DFT results

orthorhombic ZrTaFe [Imma] by DFT-r2SCAN -> average net Bader charge per Zr atom 1.28 e, average net Bader charge per Ta atom -0.33 e, average net Bader charge per Fe atom -0.95 e